Crystal & Symmetry & System & Theory & Result & experiment \\
\hline
theta-aluminium oxide & C2/m, no. 12 & - & hybrid DFT (HSE06) & computed bandgap 6.57 eV & band gap = 7.4 eV (θ) \\
trigonal Cd2 S2 Te1 Zn1 & P3m1, no. 156 & - & BEEF-vdW & G$_{VRH}$ 15.72 GPa; polycrystalline Young's modulus (Hill) 42.13 GPa; C$_{11}$ 64.44 GPa; C$_{12}$ 31.59 GPa; C$_{13}$ 30.18 GPa; C$_{33}$ 83.55 GPa & - \\
c-trihafnium tetranitride & - & ε_[110] = +1.5%, uniaxial & hybrid DFT (HSE06) & lowest optical-branch frequency at the BZ center (negative for an imaginary mode) 91.18 cm⁻¹ & - \\
rhombohedral La1 N2 Zr1 & R-3m, no. 166 & - & rev-vdW-DF2 & computed bandgap 0.00 eV & - \\